Computed values

Formula & Case & Functional & Remark & Result \\
\hline
clean Ir(111) & C atom (in C8H20N2Si; bonded to N and 3 C; C-N 1.51 Å, C-C 1.52 to 1.53 Å) of reacted SiH2(NHtBu)2 (split into C8H20N2Si (on Ir) and 2 × H (on Ir)), adsorbed at an areal density of 0.63/nm² & PBEsol ΔSCF on r²SCAN+rVV10 geometries & its lab check passed, but had no case like this; other products may be lower & C 1s binding energy (referenced to the Fermi level, calibrated to one measured line) 285.79 eV \\
CH$_{3}$O adsorbed on the MeCp-precovered Rh(111) surface (1.9 MeCp/nm²) & surface cell area 1.57 nm² & r²SCAN+rVV10//rev-vdW-DF2 & the same calculation in rev-vdW-DF2 missed its lab check on clean surfaces; the slab's lower magnetic state isn't used; the clean surface's cell may differ in width & change in E$_{ads}$ with respect to the pristine surface (positive = less strongly bound) 0.18 eV \\